Zr2Ni2In (Cmmm), (110) surface, 15.0 Å film / r2SCAN / surface formation energy 2.03 J m-2
Ga5NPAs3(010) surface (Cm, #8), d_slab = 5.7 Å / r2SCAN+D3(BJ)+SOC (remark: doubtful: it includes the strain energy of another functional's geometry) / surface formation energy 0.91 J m-2